Calculated properties

Compound & Symmetry & Method & SOC-induced valence-band spin splitting [meV] & Spin-splitting parameter α of the valence band [eV Å] & Spin splitting Δ$_{CB}$ [meV] & Coefficient α of the linear-in-k spin splitting in the conduction band [eV Å] \\
\hline
LiSrScBr6 & P-31c & r2SCAN+SOC & 0.00 & 0.00 & 0.00 & 0.00 \\